First-principles data

When KMgBiCl6 in P312, #149 is calculated with B3PW91, the calculated band gap E_g is 5.31 eV.

When Cs2ThCl5I in I4mm is calculated with HSE06+BSE (remark: doubtful), the E_b (lowest direct exciton) is 1.610 eV, the lowest optically allowed excitonic transition energy is 3.714 eV and the n at 589 nm including e–h interaction is 1.861.

We ran LDA on Ti6WO12 in R-3 and found that its highest spin magnetic moment among all atomic sites is 1.348 μB.

We ran r2SCAN on La2ZrInO in P4/mmm, #123 and found that its product of resistivity and electron mean free path along the c direction is 11.90 10⁻¹⁶ Ω m².

We ran GW (G0W0@r²SCAN) on SrPtO3 in Imma, #74 and found that its calculated band gap E_g is 1.03 eV.

When Ni2CuAl3 in P-3m1, #164 is calculated with HSE12s (remark: without LO-TO splitting), the ω_max(Γ) is 341 cm-1.

We ran HISS on ordered CdSe0.5S0.5 in P3m1, #156 and found that its average volume per atom is 26.7 Å³/atom.

We ran PET-MAD-S 1.6 (machine-learned potential) on KLi2F3 in I4/mmm, #139 and found that its average volume per atom is 11.4 Å³/atom.

When La2PtCu in Amm2, #38 is calculated with r2SCAN, the a-axis length is 4.557 Å, the lattice constant b is 4.019 Å, the cell length c is 11.04 Å, the mass density is 8.809 g/cm^3, the avg. NN distance r_NN is 2.955 Å and the minimum first-shell coordination distance d_min of Cu is 2.830 Å.

When V3Mn in P4/mmm is calculated with HSE06, the Debye temperature derived from elastic moduli is 517.3 K.

We ran r2SCAN on TiNbO4 in I-4m2 (-2% uniaxial strain along [001]) and found that its density of states within about 0.2 eV of the Fermi energy is 0.414 states/eV per atom, its spin polarization ratio near the Fermi energy is 73.46 %, its highest spin magnetic moment among all atomic sites is 0.426 μB, its strain energy per atom is 1.764 meV/atom and its uniaxial stress (+ tensile, − compressive) is -2.319 GPa.

When TaTiRu3Co3 in P4mm, #99 is calculated with PBEsol, the second-order elastic constant C44 is 165.8 GPa, the Poisson's ratio ν_H in the Hill approximation is 0.306, the polycrystalline P-wave velocity is 6.110 km s⁻¹, the v_t (polycrystal) is 3.229 km s⁻¹ and the Debye temperature derived from elastic moduli is 460.4 K.

When ordered Hf1.5Ti0.5Pd in P4mm, #99 (biaxially strained by -2.4% in the (001) plane, cell otherwise fixed) is calculated with PBEsol, the frequency of the lowest Γ-point optical mode (negative values denote imaginary frequencies) is 72.86 cm-1.

When Hf2SiGe3N8 in C2/m, #12 is calculated with r2SCAN (remark: doubtful), the formation energy per atom is -0.63 eV atom⁻¹.

When Ti5V in P-62m, #189 is calculated with HSEsol+SOC, the density of states within about 0.2 eV of the Fermi energy is 0.990 states/eV per atom.

We ran HSE06 on Mg6IrRh2Cu3 in C2/m (at 12 GPa) and found that its density of states within about 0.4 eV of the Fermi energy is 0.250 states/eV per atom.

When TiWPt6 in P-6m2, #187 is calculated with r2SCAN, the average volume per atom is 15.2 Å³/atom.

We ran PBEsol+DMFT on TiRhNi2 in I4/mmm (on the lattice of TiRhCu2) and found that its max. long-lived d moment (PM state) is 0.246 μB, its max. d-shell μ_inst is 1.592 μB and its quasiparticle mass enhancement is 1.740.

We ran r2SCAN on TiNiCuAl in F-43m, #216 ((001) biaxial strain, ε = -1%) (remark: without LO-TO splitting) and found that its ω_max(Γ) is 326 cm-1.

We ran r2SCAN on Nb3Se in Pm-3n, #223 and found that its average volume per atom is 17.0 Å³/atom.

When Ba2Ca4P2SbAs in I4mm, #107 is calculated with PET-OMAD-S+D3(BJ) (machine-learned potential), the frequency of the highest optical mode at Γ in the computed cell is 338.1 cm-1 and the energy of mixing ΔE_mix (reference states: BaCa2PSb and BaCa2PAs, both in space group P4mm) is 3.025 meV/atom.

When SrCa2P2 in P-3m1, #164 is calculated with SevenNet-l3i5 (machine-learned potential), the K_0 is 39 GPa.

When GaAl2Sb3 in I-4m2, #119 (at 1.5 GPa) is calculated with sX-LDA, the average volume per atom is 27.3 Å³/atom.

We ran r2SCAN on BaSnZnSb2 in Cmc2_1, #36 (at 2 GPa) and found that its distance from tin to the furthest atom in its first coordination sphere is 2.981 Å and its volumetric change is -5.119 %.